Simulation summary

When Pt2CoNiAl6 (Pm) (+1.5% biaxial strain in the (001) plane) is calculated with PET-OMat-S (machine-learned potential), the mean atomic volume is 15.3 Å3/atom.

We ran DD-RSH-CAM+SOC on C4Se6 (P2_1/c, no. 14) and found that its E_onset (α = 10 μm⁻¹) is 2.447 eV, its spectral reflectance at 589 nm is 25.93 %, its index of refraction at 589 nm is 3.075, its optical constant k at λ = 589 nm is 0.003, its index of refraction at 193 nm is 1.993 and its optical constant k at λ = 193 nm is 0.856.

When hafnium titanium chromium carbide (HfTi3CrC5) (R3m, no. 160) ((0001) plane strained biaxially by -2.25%) is calculated with r2SCAN meta-GGA, the a-axis length is 3.009 angstrom, the c-axis length is 37.92 angstrom, the density is 7.272 g cm⁻³, the mean NN distance is 2.129 angstrom, the shortest Ti–X distance (X in the first shell) is 2.141 angstrom and the longest Ti–neighbour distance in the first coordination sphere is 2.156 angstrom.

We ran r2SCAN meta-GGA on low-temperature monoclinic barium bismuth oxide (P2_1/c, no. 14) and found that its shortest Bi–X distance (X in the first shell) is 2.132 angstrom and its longest Bi–neighbour distance in the first coordination sphere is 2.305 angstrom.

When CS2 (carbon bisulfide) (Cmce, no. 64) is calculated with CAM-B3LYP, the calculated smallest direct gap is 7.064 eV and the 50th-percentile optical transition energy is 8.491 eV.

When calcium scandium oxide (Ca3Sc2O7) (I4/mmm, no. 139) (fixed Ba3Sc2O7 cell) is calculated with WC (remark: doubtful: the average over energy may be far from the value at the Fermi level itself, and can even change the other way), the DOS near E_F (about ±0.4 eV) is 0.955 states/eV per atom.

When lithium tin telluride (Li2SnTe3) (Imm2, no. 44) is calculated with SCAN0, the calculated bandgap energy is 1.96 eV.

We ran HSE12 on C16H4F6P2Se2 (P-1, no. 2) (at p = 3 GPa) and found that its calculated bandgap energy is 1.87 eV.

We ran PBEsol+D3 on Al3GaP3As (P3m1, no. 156) and found that its heat of formation is -0.48 eV per atom.

We ran r2SCAN meta-GGA on zirconium niobium carbide (Zr5NbC5) (C2/m, no. 12) (uniaxially strained by +1.5% along [001]) and found that its calculated bandgap energy is 0.00 eV.

When Ag2Cu2CrTe4 (C2/m) is calculated with HSE06 hybrid DFT, the DOS near E_F (about ±0.2 eV) is 0.288 states/eV per atom, the spin polarization near the Fermi level is 13.97 % and the largest atomic spin magnetic moment is 3.595 μ_B.

We ran DFT-LDA on Ca4Mg2As2BiSb (Cm) (+1% uniaxial strain along [001]) and found that its calculated bandgap energy is 0.92 eV.